compound & space group & theory & result \\
\hline
KTlCdZrS4 & I222 & DFT-r2SCAN & volume 26 Å³/atom \\
CaAuAs & P63mc & SevenNet-l3i5 (machine-learned potential) & incompressibility 51 GPa \\